1. Sr7Bi3O2 (space group I4/mmm): r2SCAN (remark: doubtful) cell length c 28.29 Å
2. C14 Os2Y (space group P63/mmc), Ca substitutional on Y, 25% Ca-doped: r2SCAN (remark: doubtful) cell length c 8.897 Å
3. chalcopyrite-type CuPN2, Ge substitutional on N, 12.5% Ge-doped: r2SCAN cell length c 7.339 Å, mean distance between the dopant and its 2 nearest neighbours 2.318 Å, per-atom volume change ΔV/V0 18.44 %
4. rhombohedral Pd3CoSe6 (space group R-3), Pt substitutional on Pd (8-fold site), sublattice concentration 1/12: r2SCAN (remark: doubtful: two programs disagree under PBEsol) cell length c 16.81 Å
5. O1-NiO2 (space group P-3m1), Na substituting for Ni, 1 in 9: r²SCAN+D3(BJ) (remark: doubtful) cell length c 4.065 Å
6. hexagonal Ru2LaBa3O9 (space group P63/mmc), Rh substitutional on Ru, sublattice concentration 1/4: r2SCAN (remark: doubtful: the cells may be in different spin or electronic states, so their differences needn't come from the stated change) cell length c 15.09 Å, per-atom volume change ΔV/V0 0.847 %
7. rhombohedral BiAg2NaBr6 (space group R3), Pt substitutional on Na, sublattice concentration 1/4: r2SCAN (remark: doubtful) cell length c 19.76 Å, mean distance between the dopant and its 6 nearest neighbours 2.671 Å
8. orthorhombic NiSi (space group Pmmn), Ga substitutional on Ni, sublattice concentration 1/16: r2SCAN cell length c 4.684 Å, mean distance between the dopant and its 6 nearest neighbours 2.521 Å, per-atom volume change ΔV/V0 2.272 %
9. orthorhombic Ni3RhSr2Sb4 (space group C222): r2SCAN cell length c 10.21 Å
10. tetragonal Ni3Mg (space group P-4m2), Pd substitutional on Ni (12-fold site), 11.1% Pd-doped: r2SCAN cell length c 6.728 Å, mean distance between the dopant and its 12 nearest neighbours 2.621 Å, per-atom volume change ΔV/V0 4.674 %
11. B13C2 (space group R-3m), N substituting for B (next to 6 B), 7.69% N: r2SCAN (remark: doubtful) cell length c 11.93 Å, per-atom volume change ΔV/V0 -3.945 %
12. orthorhombic Pt4HfSr2Ge3 (space group C222), Au substitutional on Pt (site 1 of 3), sublattice concentration 1/12: r2SCAN (remark: doubtful: two programs disagree under PBEsol) cell length c 10.86 Å
13. stannite Cu2CdSiTe4 (space group I-42m), B substituting for Cu, 1 in 8: r2SCAN (remark: doubtful: two programs disagree under PBEsol) cell length c 11.95 Å
14. K2NaTa3O9 (space group P-3m1), Nb substituting for Ta (site 1 of 2), 1 in 6: r2SCAN (remark: doubtful: the cells may differ in a second way, such as a distortion that only some of them made, so their differences needn't come from the stated change) cell length c 6.894 Å, mean distance between the dopant and its 6 nearest neighbours 1.992 Å, per-atom volume change ΔV/V0 0.297 %
15. Ba4In2O (space group I41/amd), Bi substituting for In, 1 in 8: r2SCAN cell length c 31.52 Å, mean distance between the dopant and its 12 nearest neighbours 3.853 Å, per-atom volume change ΔV/V0 1.079 %
16. trigonal SnHgS (space group P3m1): r2SCAN (remark: doubtful) cell length c 5.628 Å
17. NiRe2O8 (space group P-3m1), W substituting for Re, 1 in 6: r²SCAN+rVV10 (remark: doubtful) cell length c 5.958 Å
18. chalcopyrite AlAgSe2, Ge substitutional on Se, sublattice concentration 1/16: HSE06 cell length c 11.02 Å, mean distance between the dopant and its 4 nearest neighbours 2.506 Å, per-atom volume change ΔV/V0 -0.247 %
19. rhombohedral Sb4Te3 (space group R-3m), P substitutional on Te (3-fold site), sublattice concentration 1/12: r2SCAN (remark: doubtful) cell length c 43.34 Å
20. hexagonal MnSr3N3 (space group P63/m), P substitutional on N, sublattice concentration 1/12: r2SCAN cell length c 5.320 Å, mean distance between the dopant and the closest atom 2.157 Å, per-atom volume change ΔV/V0 5.715 %
21. tetragonal Sn2Pt9Sb (space group P4/mmm), Al substitutional on Pt (site 2 of 4), sublattice concentration 1/18: PBEsol cell length c 12.53 Å, mean distance between the dopant and its 12 nearest neighbours 2.808 Å, per-atom volume change ΔV/V0 0.942 %
22. IrO2 (space group P42/mnm): r2SCAN cell length c 3.161 Å, mass density 11.70 g cm⁻³, average nearest-neighbor distance 1.958 Å, average distance between Ir and its 6 nearest neighbours 1.982 Å [experiment: a = 4.49, c = 3.14 Å (rutile), density 11.66 g/cm³ (tetragonal)]
23. tetragonal InAgTe2 (space group I-42d), P substitutional on Ag, 12.5% P-doped: r2SCAN cell length c 12.75 Å, mean distance between the dopant and its 4 nearest neighbours 2.958 Å, per-atom volume change ΔV/V0 0.066 %
24. triclinic Ga2Ni3Ba (space group P-1), Rb substitutional on Ba, sublattice concentration 1/4: r2SCAN (remark: doubtful: the cells may differ in a second way, such as a distortion that only some of them made, so their differences needn't come from the stated change) cell length c 8.084 Å
25. orthorhombic Bi2Ag2Ba (space group Cmme): PBEsol cell length c 11.97 Å
26. gray Se, substitutional Cu dopant, 11.1% Cu-doped: r²SCAN+rVV10 cell length c 4.865 Å, mean distance between the dopant and its 2 nearest neighbours 2.402 Å, per-atom volume change ΔV/V0 -11.81 %
27. alpha-V2O5 (space group Pmmn), H substitutional on O (1-fold site), 10% H-doped: r2SCAN (remark: doubtful) cell length c 4.067 Å, mean distance between the dopant and the closest atom 1.638 Å
28. monoclinic Bi2ScS4Cl (space group C2/m), I substitutional on S (next to 1 Bi and 2 Sc), sublattice concentration 1/12: r2SCAN (remark: doubtful) cell length c 8.910 Å
29. scheelite VLuO4, Au substitutional on vanadium, 25% Au-doped: HSE06 cell length c 10.87 Å, mean distance between the dopant and its 4 nearest neighbours 1.953 Å, per-atom volume change ΔV/V0 0.710 %
30. tetragonal InCs2F5 (space group P4/mmm), Sr substitutional on Cs, sublattice concentration 1/8: r2SCAN cell length c 4.227 Å, mean distance between the dopant and its 10 nearest neighbours 2.815 Å, per-atom volume change ΔV/V0 -2.524 %
31. rhombohedral Cu3Na2KP2 (space group R-3m), Ag substitutional on Cu, sublattice concentration 1/12: r2SCAN (remark: doubtful) cell length c 19.49 Å
32. Sn2TiO4 (space group P42/mbc), Tl substituting for Sn, 1 in 8: r2SCAN cell length c 5.945 Å, mean distance between the dopant and its 3 nearest neighbours 2.480 Å, per-atom volume change ΔV/V0 -1.322 %